Calculated properties

Within AM05, B2 RuAl (#221) is found to have a near-Fermi-level density of states (DOS, window half-width ≈ 0.2 eV) of 0.779 states/eV per atom and an avg. Fermi velocity vF of 5.651 10⁵ m/s.

Within r2SCAN, a (3 1 1)-oriented surface of cubic Mg (#225) (t_film = 9.5 Å) is found to have a near-Fermi-level density of states (DOS, window half-width ≈ 0.2 eV) of 0.486 states/eV per atom.

A (1 0 1)-oriented surface of ThCr2Si2-type BaCo2As2 (#139) (t_film = 11.4 Å) was studied in PBE, where its near-Fermi-level density of states (DOS, window half-width ≈ 0.2 eV) equals 0.839 states/eV per atom and its max. atomic spin moment ms equals 0.000 Bohr magnetons.

A (11-20) film of Ti (ca. 7 Å thick, outermost titanium exchanged for nickel) was studied in PBEsol, where its near-Fermi-level density of states (DOS, window half-width ≈ 0.2 eV) equals 0.996 states/eV per atom.

A (1 0 1)-oriented surface of tetragonal Cu2TlS2 (#139) (t_film = 10.7 Å) was studied in WC, where its near-Fermi-level density of states (DOS, window half-width ≈ 0.2 eV) equals 0.513 states/eV per atom.

A (1 1 0)-oriented surface of B2 RuTi (t_film = 4.3 Å) was studied in PBEsol, where its near-Fermi-level density of states (DOS, window half-width ≈ 0.2 eV) equals 0.752 states/eV per atom.

The (0001) surface of delta-Al3Ni2 (P-3m1) (4.9 Å film) was studied in WC (remark: doubtful), where its near-Fermi-level density of states (DOS, window half-width ≈ 0.2 eV) equals 0.400 states/eV per atom.

Within PBEsol, a (001) film of HfNi4As2 (thickness ≈ 8 Å, indices referred to the ordered cell) is found to have a near-Fermi-level density of states (DOS, window half-width ≈ 0.2 eV) of 0.830 states/eV per atom.

Within PBE, a (1 1 0)-oriented surface of Heusler TiCo2Sn (#225) (t_film = 8.6 Å) is found to have a near-Fermi-level density of states (DOS, window half-width ≈ 0.2 eV) of 0.699 states/eV per atom, a spin polarization around the Fermi energy of 12.00 % and a max. atomic spin moment ms of 0.858 Bohr magnetons.

Within r2SCAN, a (10-11)-oriented surface of rhombohedral NiFe (#166) (t_film = 8.5 Å) is found to have a near-Fermi-level density of states (DOS, window half-width ≈ 0.2 eV) of 0.803 states/eV per atom, a spin polarization around the Fermi energy of -66.78 % and a max. atomic spin moment ms of 2.968 Bohr magnetons.

Within PBE+D3(BJ), a sheet of monoclinic HfTaS2Se2 (#6) (2-layer-thick film) is found to have a near-Fermi-level density of states (DOS, window half-width ≈ 0.2 eV) of 0.351 states/eV per atom.

A (1 1 0)-oriented surface of cubic RuCoNiAl (#216) (t_film = 8.1 Å) was studied in r2SCAN, where its near-Fermi-level density of states (DOS, window half-width ≈ 0.2 eV) equals 0.617 states/eV per atom, its spin polarization around the Fermi energy equals -48.38 % and its max. atomic spin moment ms equals 1.876 Bohr magnetons.